When the NaBiSe₂(112̄0) surface (space group R3m) (slab thickness = 4.9 Å) is calculated with HSE06@PBE, the calculated smallest direct gap is 2.082 eV.
We ran PBEsol on Al on the Pb site (Al_Pb) in PbGe (space group F4̄3m) (25% Al doping) and found that its lattice constant a is 6.157 Å, its mean distance from the doped site to its 4 nearest neighbours is 2.521 Å and its change in volume per atom is -7.070 %.